Computed values

C12H12S4 [No. 14], at 4 GPa by rVV10 → harmonic mean of the directional hole effective masses 0.678 m0
C18H8Se4 [No. 14] by revTPSS (remark: doubtful: it includes the strain energy of another functional's geometry) → E_f 0.11 eV per atom
FeAlNa2O4 [No. 10] by DFT-PBEsol → E_f -2.01 eV per atom
RuCa3O6 [No. 12] by DFT-HSE06 → magnetic moment per atom 0.20 μB per atom
GeSb2S4 [I-4m2] by PET-OMat-S (machine-learned potential) → E_f -0.14 eV per atom
Ni3Pd3Fe2 [No. 6], -1.5% biaxial strain in the (001) plane by EAM (force field) → energy relative to the unstrained structure 3.514 meV/atom, direction-averaged in-plane stress σ_ip (positive for tension) -3.232 GPa
Sb7O5F11 [No. 5], at 2.5 GPa by DFT-r2SCAN (remark: doubtful) → harmonic mean of the directional hole effective masses 3.968 m0
PdTe2Br6 [P-1] by HSEsol → conduction-band effective mass 0.78 m0
GaNi3Co4 [No. 139], -0.5% biaxial strain in the (001) plane by PET-OMat-S (machine-learned potential) → average volume per atom 11.1 A^3/atom
GaIn3Se3S [No. 160] by rev-vdW-DF2 → minimum optical phonon frequency ω_min at the Γ point (imaginary modes negative) 16.28 cm^-1
RuMn4Hf5 [No. 123] by SevenNet-0 (machine-learned potential) → E_f -0.32 eV per atom
Co2IrRu3Ti2 [No. 25] by DFT-r2SCAN → calculated energy gap 0.00 eV
Sc2ZrAs3 [I4/mmm], on the lattice of Sc2TiAs3 by LAK → electronic DOS in a window of about ±0.2 eV centered on the Fermi energy 0.258 states/eV per atom
NbTeSe [No. 164] by r2SCAN+D3(BJ) → average volume per atom 24.5 A^3/atom
GaCd2CuS4 [No. 121], -0.5% uniaxial strain along [001] by DFT-PBEsol → harmonic mean of the directional hole effective masses 0.391 m0, energy relative to the unstrained structure 0.084 meV/atom, uniaxial normal stress (compression negative) -0.216 GPa
PtCr3N [No. 115] by DFT-HSE06 → electronic DOS in a window of about ±0.4 eV centered on the Fermi energy 0.373 states/eV per atom, maximum atom-resolved spin moment 2.614 μ_B